{"formula": "bare W(110)", "case": "Mo(CO)6 adsorbed on a full inhibitor layer of 2,2,6,6-tetramethyl-3,5-heptanedione (enol) (bound by Hthd → C11H19O2* + ½ H2; 1.3 per nm²), 1.48 nm² cell", "xc": "r2SCAN+rVV10", "remark": "it binds more strongly between the inhibitors; its electronic state is in doubt", "d_min(O_molecule–W_surface) [Å]": 3.39, "height of the precursor's Mo relative to the undisturbed layer's topmost non-H atom [Å]": 2.0, "Q_Bader(adsorbate) [e]": -0.05}